Computed values

At the derived from AMSET without the carriers' screening of phonons (r2SCAN's bands fitted to HSE06's, with spin-orbit coupling), and from the phonons' Boltzmann equation (r2SCAN+rVV10) level, Mg2TeSe (R3m) shows a figure of merit zT at 900 K and optimal electron doping, with κl scaled from its 300 K value of 0.117.
According to derived from AMSET without the carriers' screening of phonons (r2SCAN's bands fitted to HSE06's, with spin-orbit coupling), and from the phonons' Boltzmann equation (r2SCAN+rVV10), TlInS2-III (P63/mmc) has a figure of merit zT at 900 K and optimal electron doping, with κl scaled from its 300 K value of 0.741.
According to derived from AMSET without the carriers' screening of phonons (r2SCAN's bands fitted to HSE06's, with spin-orbit coupling), and from the phonons' Boltzmann equation (r2SCAN), monoclinic WZnO4 has a figure of merit zT at 900 K and optimal electron doping, with κl scaled from its 300 K value of 0.108.